DFT results

Ca2AsI(11-20) slab [R-3m], t_film = 6.5 Å by r2SCAN -> calculated band gap 1.1 eV
magnesium indium chloride MgInCl3 [Pm-3m], neutral Cl on the In site, 40-atom supercell by r2SCAN (remark: doubtful: the cell's symmetry or starting geometry may have kept it from a lower structure) -> net spin moment of the cell 1.97 μB, largest spin moment on one atom 0.731 μB
Sn5GeSe6 [C2/m], neutral Sn on the Se site (site 2 of 2), supercell size: 36 atoms, reference: pure elements by HSE06 (remark: doubtful: it includes the strain energy of another functional's geometry) -> defect formation energy 1.5 eV
C40 TaSi2(11-20) slab [P6_422], t_film = 7.9 Å by r2SCAN -> calculated band gap 0.0 eV [measured: bulk TaSi2 (P6222): band gap 0 eV (a metal, no gap)]
MgCuAgZn6 intermetallic [Cm] by r2SCAN (remark: doubtful: it includes the strain energy of another functional's geometry) -> energy of mixing from MgCu2Zn6 and MgAg2Zn6 in the C2/m structure 7.640 meV/atom
yttrium nickel boride YNi4B [P6/mmm] by r2SCAN -> density of states within about 0.4 eV of the Fermi level 0.558 states/eV per atom
In3AlN3As [Pm], Te-for-As substitution, 1 in every 4 substituted by HSE06 -> substitution energy 0.6 eV
W2MoAl8 [C2/m], Hg substituting for Al (next to 7 Al and 5 W), 1 in 24 by LDA (remark: doubtful: it includes the strain energy of another functional's geometry) -> substitution energy 1.3 eV
FePtNi2 intermetallic [P4/mmm], Cu-for-Fe substitution, 1 in every 8 substituted by PBEsol -> density of states within about 0.4 eV of the Fermi level 0.879 states/eV per atom, spin polarisation near the Fermi level -44.66 %, net spin moment of the cell 34.6 μB, largest spin moment on one atom 3.026 μB
Ag5In intermetallic [R3m], Zn-for-In substitution, 1 in every 4 substituted by PBEsol (remark: doubtful) -> density of states within about 0.4 eV of the Fermi level 0.270 states/eV per atom
B19 TiAu martensite(100) slab, t_film = 9.2 Å by r2SCAN -> mean distance to the nearest neighbour 2.769 Å, distance between the film's outermost nuclei 6.986 Å, shortest distance between two atoms 2.766 Å
molybdenum tin oxide MoSn2O6 [P4_2/mnm], (001) surface, t_film = 9.7 Å by r2SCAN -> surface energy 0.6 J/m²
Zr3GeSi [C2/m], Sb substituting for Si, 1 in 6 by PBEsol -> substitution energy 0.7 eV
Sr4Se3Te [Pmmm] by MACE-MPA-0 (machine-learned potential) -> elastic Debye temperature 244.1 K
LiInI4O12, Ge-for-I substitution (site 2 of 2) in a sheet, 1 in every 8 substituted by HSE06 (remark: doubtful) -> electron affinity 5.8 eV
Y3Mn3S8 [R-3m], neutral Mn vacancy (4-fold site), 28-atom cell by PBEsol (remark: not the ground state) -> density of states within about 0.4 eV of the Fermi level 0.201 states/eV per atom, spin polarisation near the Fermi level 89.28 %, net spin moment of the cell 21 μB, largest spin moment on one atom 4.045 μB
SnPt3S8 [P2/m], sheet, 1 layer by HSE12s -> electron affinity 4.5 eV
CaIrGaSn intermetallic [Cmc2_1] by r2SCAN -> energy of formation -0.6 eV per atom
SnTeS4 [P2/m], 2D sheet, 4-layer-thick film by rVV10 -> cleavage energy 0.4 J/m²
Nb2Mo6C3N5 [P3m1], W substituting for Mo (site 2 of 6), 16.7% W by r2SCAN -> lattice constant a 2.899 Å, lattice constant c 22.93 Å, mean distance from the doped site to its 6 nearest neighbours 2.215 Å, change in volume per atom 0.088 %
Y2Au2Bi intermetallic [P4/mbm], (100) surface, t_film = 7.9 Å by MS-PBEl -> work function 3.6 eV
potassium indium fluoride KIn2F7 [Cmmm] by PBEsol -> bulk modulus 77 GPa
Ba8RhPtAg2 intermetallic [P2/m], neutral interstitial Rh, supercell size: 24 atoms, reference: pure elements by r2SCAN -> defect formation energy 0.2 eV
NbW4MoC6 [P-6m2], neutral Mo-on-W antisite (site 2 of 2), 48-atom cell by r2SCAN -> mean outward shift of the defect site's first shell of neighbours 0.004 Å, largest shift of a host atom 0.006 Å
indium titanium tin oxide In3Ti2SnO6 [C2/m] by LDA (remark: doubtful: it includes the strain energy of another functional's geometry) -> energy of formation -1.7 eV per atom
MnFeCo3PtNi2 [P2/m] by AM05 (remark: doubtful: it includes the strain energy of another functional's geometry) -> energy of formation 0.0 eV per atom
Mn5Al8 intermetallic [R3m] by PBEsol+DMFT -> largest lasting moment of a d shell in the paramagnet 0.754 μB, largest instantaneous moment of a d shell 2.106 μB
copper platinum fluoride CuPtF6 [R-3], Rh-for-Pt substitution, 1 in every 4 substituted by r2SCAN+D3(BJ)-ATM (remark: doubtful: it includes the strain energy of another functional's geometry) -> substitution energy -1.5 eV
Mg4NbPd5 intermetallic [P4/mmm] by PBEsol -> lowest optical phonon at the zone centre (negative if imaginary) 53.26 cm⁻¹
ZnHg3SSeTe2 [Fmm2] by PET-OMat-S (machine-learned potential) -> energy of formation -0.2 eV per atom
manganese platinum oxide MnPt3O8, 2D sheet by HISS -> ionization potential 9.4 eV
MnGaSn intermetallic, (001) slab, approximately 12 Å thick, with Zn on the outermost Sn sites by HISS -> density of states within about 0.2 eV of the Fermi level 0.352 states/eV per atom, largest spin moment on one atom 3.795 μB